First-principles data

Within DFT (r2SCAN), WC [P-6m2] (WC-type structure, in biaxial tension in (10-10), equal strains in the plane, free along its normal) is found to have a length of the most stretched W–C bond at 10% biaxial strain of 2.378 Å.